Computed values

| Crystal | Symmetry | Case | Method | Remark | Result |
|---|---|---|---|---|---|
| WVO4 | P-6m2 | - | PBE+D3(BJ) | - | lattice constant a 2.793 Å; lattice constant c 9.788 Å |
| InGaSbBi | R3m | - | PET-OMat-S (machine-learned potential) | - | bulk modulus 35 GPa |
| La2Si3O9 | P63/m | - | HSE06@PBE | - | calculated widest gap near the Fermi level 6.812 eV; calculated gap between filled and empty levels 6.812 eV |
| spinel MgO4Rh2 | - | Au atom occupying a Mg lattice site, 1/8 substitution | DFT (PBE) | doubtful | net spin moment of the cell 0.960 μB |